Calculations on one additional F atom incorporated in an amorphous Ti$_{37}$Al$_{27}$C$_{36}$ matrix (in one cell, at the most stable site, with nearby atoms Al 1.90, Ti 2.14, Ti 2.38 Å away, without zero-point energy) with DFT-r2SCAN (remark: not checked against measurements; a site's energy may be too low, if the glass itself settled; a cell of the glass isn't fully settled; a most stable site has a host atom moved to another place, and a lower one may have been missed; a learned potential made the glass) yield a solution energy at the most stable site (per atom, from F2 gas) of -4.37 eV.